PBEsol run on Ga6N3P2As (Pm), B substituting for Ga (site 4 of 6), 1 in 12 finished: density of states within about 0.4 eV of the Fermi level = 0.048 states/eV per atom